Simulation summary

| Formula | Case | Functional | new Al-C bond length in the product [Å] | new C-Si bond length in the product [Å] |
|---|---|---|---|---|
| otherwise H-covered 4H-SiC(11-20) | reaction Al(CH3)3(g) → Al(CH3)2* + CH3* (dissociative adsorption; Al(CH3)2 goes to the C atom and CH3 to the Si atom) at two bonded surface atoms (bare Si and bare C), 1.07 nm² cell | r2SCAN+rVV10 | 2.04 | 1.89 |